{"compound": "YAg9Bi2", "space_group": "#2", "system": "V(Bi)⁰, 36-atom simulation cell, with respect to the elemental phases", "method": "vdW-DF2", "remark": "doubtful: it includes the strain energy of another functional's geometry", "E_form [eV]": -0.34}